Simulation summary

molybdenum phosphide [No. 187], free-standing (101̄0) slab, 3.08 nm thick,, 22 atomic layers, unlike faces with the top one P-terminated, 300 K, current along [1-210] / RPBE on rescaled r2SCAN geometries (remark: not checked against measurements) / conductance per unit width in the ballistic limit: 21.2 G₀/nm / ballistic Landauer conductance per cross-sectional area G/A: 0.529 ×10¹⁵ S/m² / (G_bal/A)/(G_bal/A)_bulk: 0.876 / σ/σ_bulk in the constant relaxation time approximation with τ = τ_bulk: 0.717
Pt [Fm-3m], free-standing 0.45 nm thick (111) film, 2 atomic layers, 300 K, current along [1-21] / RPBE on rescaled PBEsol geometries (remark: not checked against measurements) / conductance per unit width in the ballistic limit: 11.5 G₀/nm / ballistic Landauer conductance per cross-sectional area G/A: 1.93 ×10¹⁵ S/m² / (G_bal/A)/(G_bal/A)_bulk: 0.946 / σ/σ_bulk in the constant relaxation time approximation with τ = τ_bulk: 0.920
Ag [Fm-3m], free-standing 1.85 nm thick (100) film, 9 atomic layers, 300 K, current along [001] / r2SCAN (remark: not checked against measurements) / ballistic-limit G/W (chemical potential shift Δμ = -0.2 eV): 19.5 G₀/nm / ballistic-limit G/W (chemical potential shift Δμ = -0.1 eV): 19.1 G₀/nm / ballistic-limit G/W (chemical potential shift Δμ = +0.1 eV): 19.3 G₀/nm / ballistic-limit G/W (chemical potential shift Δμ = +0.2 eV): 20.0 G₀/nm
iridium [No. 225], free-standing (110) slab, 1.09 nm thick,, 8 atomic layers, with 9.5 Cl atoms/nm² adsorbed in an ordered layer on the top face, 300 K, current along [001] / r2SCAN (remark: not checked against measurements; magnetic here, unlike the bulk, perhaps spuriously; functionals differ widely on its moments; the adsorbed atoms are so close that they probably repel and overlap) / ballistic-limit G/W (chemical potential shift Δμ = -0.2 eV): 13.1 G₀/nm / ballistic-limit G/W (chemical potential shift Δμ = -0.1 eV): 12.8 G₀/nm / ballistic-limit G/W (chemical potential shift Δμ = +0.1 eV): 15.7 G₀/nm / ballistic-limit G/W (chemical potential shift Δμ = +0.2 eV): 15.4 G₀/nm
osmium [No. 194], free-standing (0001) slab, 1.08 nm thick,, 5 atomic layers, 300 K, current along [1-100] / RPBE on rescaled r2SCAN geometries (remark: not checked against measurements) / ballistic-limit G/W (chemical potential shift Δμ = -0.2 eV): 19.4 G₀/nm / ballistic-limit G/W (chemical potential shift Δμ = -0.1 eV): 20.2 G₀/nm / ballistic-limit G/W (chemical potential shift Δμ = +0.1 eV): 21.9 G₀/nm / ballistic-limit G/W (chemical potential shift Δμ = +0.2 eV): 21.8 G₀/nm
ruthenium [No. 194], free-standing (112̄0) slab, 0.68 nm thick,, 5 atomic layers, 300 K, current along [1-100] / PBEsol + non-self-consistent spin-orbit coupling on rescaled r2SCAN geometries (remark: not checked against measurements; functionals differ widely on its moments) / ballistic-limit G/W (chemical potential shift Δμ = -0.2 eV): 6.78 G₀/nm / ballistic-limit G/W (chemical potential shift Δμ = -0.1 eV): 7.24 G₀/nm / ballistic-limit G/W (chemical potential shift Δμ = +0.1 eV): 6.90 G₀/nm / ballistic-limit G/W (chemical potential shift Δμ = +0.2 eV): 6.35 G₀/nm
molybdenum disilicide [No. 139], free-standing (110) slab, 1.13 nm thick,, 5 atomic layers, with 5.6 F atoms/nm² adsorbed in an ordered layer on the top face, 300 K, current along [1-10] / RPBE on rescaled r2SCAN geometries (remark: not checked against measurements) / conductance per unit width in the ballistic limit: 3.75 G₀/nm / ballistic Landauer conductance per cross-sectional area G/A: 0.254 ×10¹⁵ S/m² / (G_bal/A)/(G_bal/A)_bulk: 2.20 / σ/σ_bulk in the constant relaxation time approximation with τ = τ_bulk: 1.42 / ballistic conductance normalized to the clean-film value in the same crystallographic direction: 0.662
niobium arsenide [No. 109], free-standing (100) slab, 0.69 nm thick,, 4 atomic layers, with 2.4 H atoms/nm² adsorbed in an ordered layer on the top face, 300 K, current along [010] / PBEsol on rescaled r2SCAN geometries (remark: not checked against measurements; a slightly lower magnetic state may exist) / conductance per unit width in the ballistic limit: 3.46 G₀/nm / ballistic Landauer conductance per cross-sectional area G/A: 0.389 ×10¹⁵ S/m² / (G_bal/A)/(G_bal/A)_bulk: 7.17 / σ/σ_bulk in the constant relaxation time approximation with τ = τ_bulk: 3.27